Compound & Space group & System & Theory & Remark & Result \\
\hline
TiTaFeIr & F-43m & - & DFT-r2SCAN & - & mean density of states in a window of roughly ±0.2 eV centred on E$_F$ 0.616 states/eV per atom; average band velocity magnitude at E$_F$ 3.497 10⁵ m/s; spin polarization ratio near the Fermi energy 46.23 %; G$_{VRH}$ 77.87 GPa; VRH-averaged elastic modulus E 209.2 GPa; elastic tensor component C$_{11}$ 314.7 GPa \\
K2NaLaF6 & I4/m & - & DFT-r2SCAN & - & calculated direct gap E$_g$,dir 7.214 eV \\
Pd$_6$AgAl$_2$ & Fmmm & - & MACE-MPA-0 (machine-learned potential) & without LO-TO splitting & maximum zone-center phonon frequency (no LO-TO splitting) 248 1/cm \\
C$_{38}$H$_{22}$ & P2$_1$/c & at 2 GPa & TASK & - & harmonic average of the effective mass of holes over crystal directions 2.518 m_e \\
MgPb$_3$SnSe$_5$ & R3m & - & DFT-PBEsol & - & formation enthalpy -0.64 eV per atom \\
Hg6STe5 & P3m1 & - & DFT-PBEsol & - & elastic tensor component C$_{44}$ 11.30 GPa; isotropic Poisson ratio (VRH) 0.362; longitudinal wave velocity of the polycrystalline aggregate 2.773 km s⁻¹; polycrystalline shear wave velocity 1.288 km s⁻¹; Debye temperature derived from elastic moduli 134.5 K \\
HfFeNi6 & P4/mmm & +1% uniaxial strain along [001] & OFR2 & - & mean density of states in a window of roughly ±0.2 eV centred on E$_F$ 0.578 states/eV per atom; spin polarization ratio near the Fermi energy -45.70 %; largest local spin magnetic moment μ$_{spin}$ 3.095 μ_B \\
YTiVIr$_2$ & I-4m2 & on the lattice of YTiNbIr2 & DFT-HSE06 & - & mean density of states in a window of roughly ±0.2 eV centred on E$_F$ 0.505 states/eV per atom \\